According to DFT-LDA, the point defect Sb(As)⁰ in Ga3PAsSb in P3m1 (vs. pure elements, 24 atoms/cell) has an E_form of 0.54 eV.
According to PBE+D3(BJ), a 2D sheet of GaInS2 in R3m (1L nanosheet) has a hole eff. mass (directional harmonic avg.) of 3.608 m_0.
According to GGA-PBE, the point defect Na(Ca) in dicalcium germanide (Ca2Ge) in I4/mmm (1-in-16 doping, with +1.5% equibiaxial strain parallel to (001)) has a largest single-site spin moment (m_max) of 0.037 μB.
At the PBE+D3(BJ) level, the (110) surface of AlBeB in F-43m (slab thickness = 7.0 Å) shows a N(E) within ~0.2 eV of EF of 0.072 states/eV per atom.